DFT results

crystal; symmetry; functional; result
Cu5NiPd6; Cmmm; DFT-r2SCAN; "avg. Bader charge (Ni) 0.42 e; avg. Bader charge (Pd) -0.28 e; avg. Bader charge (Cu) 0.25 e"
MgO3V; P-1; r2SCAN+U; "avg. Bader charge (Mg) 1.76 e; avg. Bader charge (V) 2.20 e; avg. Bader charge (O) -1.32 e"
BiCeSe4Tl2; P2/m; r2SCAN+rVV10; "avg. Bader charge (Tl) 0.56 e; avg. Bader charge (Ce) 1.78 e; avg. Bader charge (Bi) 1.16 e; avg. Bader charge (Se) -1.01 e"
C9H19O4PSi; P21; r2SCAN+rVV10; avg. Bader charge (C) -0.24 e
Eu3O16P4Y; Cm; DFT-r2SCAN; "avg. Bader charge (Eu) 2.22 e; avg. Bader charge (Y) 2.35 e; avg. Bader charge (P) 3.88 e; avg. Bader charge (O) -1.53 e"
CaLa2Au2; P4/mbm; DFT-r2SCAN; avg. Bader charge (Ca) 0.98 e
Br5Cs2INb; I4mm; r2SCAN+rVV10; "avg. Bader charge (Cs) 0.85 e; avg. Bader charge (Nb) 1.93 e; avg. Bader charge (I) -0.55 e; avg. Bader charge (Br) -0.62 e"
Cs2NpPaSe4; P2/m; r2SCAN+rVV10; "avg. Bader charge (Cs) 0.75 e; avg. Bader charge (Pa) 1.95 e; avg. Bader charge (Np) 1.72 e; avg. Bader charge (Se) -1.29 e"
C11H7NO2; P-1; r2SCAN+rVV10; avg. Bader charge (H) 0.10 e
CoCuPt6; Fm-3m; DFT-r2SCAN; "avg. Bader charge (Co) 0.78 e; avg. Bader charge (Pt) -0.22 e; avg. Bader charge (Cu) 0.51 e"
MnO6RhSb; C2/c; r2SCAN+U; "avg. Bader charge (Mn) 1.89 e; avg. Bader charge (Rh) 1.63 e; avg. Bader charge (Sb) 3.03 e; avg. Bader charge (O) -1.09 e"
Lu; P63/mmc; DFT-r2SCAN; avg. Bader charge (Lu) 0.02 e
CeNa2PuSe4; P2/m; r2SCAN+rVV10; "avg. Bader charge (Na) 0.86 e; avg. Bader charge (Ce) 1.80 e; avg. Bader charge (Pu) 1.74 e; avg. Bader charge (Se) -1.31 e"
Li2MgPaS4; I-4m2; DFT-r2SCAN; "avg. Bader charge (Li) 0.91 e; avg. Bader charge (Mg) 1.71 e; avg. Bader charge (Pa) 2.24 e; avg. Bader charge (S) -1.44 e"
AlSr2; C2/m; DFT-r2SCAN; "avg. Bader charge (Sr) 0.93 e; avg. Bader charge (Al) -1.86 e"
CuMgY; C2/m; DFT-r2SCAN; avg. Bader charge (Mg) 0.83 e
Ce2In5Pd4; P21/m; DFT-r2SCAN; "avg. Bader charge (Ce) 1.44 e; avg. Bader charge (Pd) -0.89 e; avg. Bader charge (In) 0.13 e"
ScHfZrRh; P4mm; DFT-r2SCAN; avg. Bader charge (Zr) -0.12 e
HfTi3; P63/mmc; DFT-r2SCAN; "avg. Bader charge (Hf) -0.73 e; avg. Bader charge (Ti) 0.27 e"
SbSn2Sr5; I4/mcm; DFT-r2SCAN; "avg. Bader charge (Sr) 1.28 e; avg. Bader charge (Sn) -1.93 e; avg. Bader charge (Sb) -2.20 e"
CrGeMnRu; I-4m2; DFT-r2SCAN; "avg. Bader charge (Cr) 0.68 e; avg. Bader charge (Mn) 0.52 e; avg. Bader charge (Ru) -0.76 e; avg. Bader charge (Ge) -0.44 e"
Ba2S6VZr; Fm-3m; DFT-r2SCAN; "avg. Bader charge (Ba) 1.55 e; avg. Bader charge (Zr) 2.16 e; avg. Bader charge (V) 1.68 e; avg. Bader charge (S) -1.16 e"
C34H20; C2; r2SCAN+rVV10; "avg. Bader charge (C) -0.04 e; avg. Bader charge (H) 0.07 e"
Al11Fe4; P-1; DFT-r2SCAN; avg. Bader charge (Fe) -3.89 e
C4H8ClN; P21/c; r2SCAN+rVV10; avg. Bader charge (C) 0.02 e
Ba5CaGa4; C2/m; DFT-r2SCAN; "avg. Bader charge (Ba) 0.90 e; avg. Bader charge (Ca) 1.24 e; avg. Bader charge (Ga) -1.34 e"
Cr4KSe8V; P-1; DFT-r2SCAN; "avg. Bader charge (K) 0.85 e; avg. Bader charge (Cr) 1.25 e; avg. Bader charge (V) 1.42 e; avg. Bader charge (Se) -0.91 e"
FeB-type lanthanum monosilicide; Pnma; DFT-r2SCAN; "avg. Bader charge (La) 1.21 e; avg. Bader charge (Si) -1.21 e"
CrNa2PuS4; P2/m; DFT-r2SCAN; "avg. Bader charge (Na) 0.86 e; avg. Bader charge (Cr) 1.41 e; avg. Bader charge (Pu) 1.80 e; avg. Bader charge (S) -1.23 e"